Simulation summary

Ba₂C₂Te (space group C2/m, no. 12)
functional: WC
hole mass (harmonic mean over directions): 0.609 m_e

KLi2SbS4 (space group I-42m)
functional: DFT (PBEsol)
hole mass (harmonic mean over directions): 2.080 m_e
shear modulus (Hill average): 14.31 GPa
Young's modulus (Hill average): 36.48 GPa
elastic constant C11: 54.94 GPa
elastic constant C12: 25.02 GPa

Na₂ZnGeSeS₃ (space group Cm, no. 8)
functional: MS-B86bl
hole mass (harmonic mean over directions): 1.091 m_e

NaLiSn2I6 (space group R3)
functional: DFT-LDA
hole mass (harmonic mean over directions): 0.386 m_e

NaAg₃Br₃I (space group Cm, no. 8)
functional: r2SCAN meta-GGA
hole mass (harmonic mean over directions): 0.833 m_e
highest zone-centre vibration of the computed cell: 178.4 cm⁻¹
energy of mixing from Ag4Br3I and Na4Br3I in the I-42m structure: -0.133 meV/atom

MgAgCl₃ (space group P3̄1m, no. 162)
functional: TASK
remark: doubtful
hole mass (harmonic mean over directions): 2.079 m_e

GaAlB₂P₄ (space group Pm, no. 6)
functional: DFT-LDA
hole mass (harmonic mean over directions): 0.293 m_e

SrGeSSe (space group P4/mmm, no. 123)
functional: DFT-LDA
hole mass (harmonic mean over directions): 0.104 m_e

AuPbAs (space group R3m, no. 160)
functional: HLE16
hole mass (harmonic mean over directions): 0.223 m_e

KNa₂TlBrCl₃ (space group Pm, no. 6)
functional: SCAN
hole mass (harmonic mean over directions): 1.386 m_e

Sc₂S₂Se (space group R3̄m, no. 166)
functional: r²SCAN+rVV10+SOC
hole mass (harmonic mean over directions): 0.528 m_e

Na3Ag3Sb2 (space group R-3m)
functional: vdW-DF2
hole mass (harmonic mean over directions): 0.370 m_e
shear modulus (Hill average): 7.75 GPa
Young's modulus (Hill average): 20.91 GPa
elastic constant C11: 42.96 GPa
elastic constant C12: 15.44 GPa

ordered Cd₀.₂₅Zn₀.₇₅O (space group R3̄m, no. 166)
functional: DFT-LDA
remark: doubtful
hole mass (harmonic mean over directions): 0.757 m_e

Ba3Se2Te (space group P-3m1)
functional: SOGGA
hole mass (harmonic mean over directions): 0.469 m_e
shear modulus (Hill average): 20.95 GPa
Young's modulus (Hill average): 53.05 GPa
elastic constant C11: 64.05 GPa
elastic constant C12: 20.51 GPa

BaHgF₄ (space group P4/mmm, no. 123)
functional: AK13
remark: doubtful
hole mass (harmonic mean over directions): 2.473 m_e

GdGa₃O₆ (space group R3, no. 146)
functional: r2SCAN meta-GGA
remark: doubtful
hole mass (harmonic mean over directions): 2.972 m_e

LiInGeF₆ (space group P312, no. 149)
functional: DFT (PBEsol)
hole mass (harmonic mean over directions): 1.273 m_e
shear modulus (Hill average): 11.38 GPa
Young's modulus (Hill average): 30.33 GPa
elastic constant C11: 49.30 GPa
elastic constant C12: 23.44 GPa

Pt₂Si₂S₃O₃ (space group Cm, no. 8)
functional: DFT (PBEsol)
hole mass (harmonic mean over directions): 0.986 m_e

Na₂TlPSe₄ (space group I4̄2m, no. 121)
functional: HSE06 hybrid DFT
remark: doubtful
hole mass (harmonic mean over directions): 0.706 m_e

Ga₃InP₃Sb (space group Amm2, no. 38)
functional: r2SCAN meta-GGA
hole mass (harmonic mean over directions): 0.158 m_e

Ca4AsTe2Cl (space group I4/mmm)
functional: r2SCAN meta-GGA
hole mass (harmonic mean over directions): 0.742 m_e

BaSr5Zr6O18 (space group P-6m2)
functional: DFT (PBEsol)
hole mass (harmonic mean over directions): 1.762 m_e
highest zone-centre vibration of the computed cell: 865.0 cm⁻¹

Al₇P₄SbAs₂ (space group P1, no. 1)
functional: r2SCAN meta-GGA
hole mass (harmonic mean over directions): 0.337 m_e
highest zone-centre vibration of the computed cell: 427.3 cm⁻¹
energy of mixing from Al7P4Sb3 and Al7P4As3 in the R3 structure: 5.809 meV/atom

B₂Se₂ClF (space group Amm2, no. 38)
functional: r²SCAN+D4
hole mass (harmonic mean over directions): 0.808 m_e
energy of mixing from BSeF and BSeCl in the Amm2 structure: -1.967 meV/atom